DFT results

* otherwise H-terminated Si(001)-2×1, band of the symmetric B-H stretch of BH2 bonded to two Si (one mode per cell) at the reacting site after the step B2H6(g) → BH3* + BH3(g) (at the two atoms of one dimer (bare Si and bare Si)), supercell cross-section 2.4 nm²: r2SCAN+rVV10 (remark: not checked against measurements; this method's intensities are noisy on Si and Ge, and weak ones by twofold or more; the product may have lower forms) infrared band strength per cell for out-of-plane polarisation 29 km/mol
* low-cristobalite SiO₂(101) (single-silanol coverage: 4.9 nm⁻²), band of the O-H stretch of OH bonded to Si (3 modes per cell) at the reacting site before the step O-H* + HfBr4 → O-HfBr3* + HBr, supercell cross-section 1.6 nm²: PBEsol (remark: not checked against measurements; rough, from few k-points) infrared band strength per cell, summed over the two in-plane axes 1200 km/mol
* (0001) surface of β-Si₃N₄ bearing 6.0 NH₂ and 6.0 NH per square nanometer, band of the symmetric N-H stretch of weakly hydrogen-bonded NH2 bonded to Si (one mode per cell) at the reacting site after the step N-H* + SiMe3Cl → N-SiMe2Cl* + CH4, supercell cross-section 1.5 nm²: HSE06-D3(BJ) (remark: not checked against measurements; the product may have lower forms) infrared band strength per cell for out-of-plane polarisation 5.3 km/mol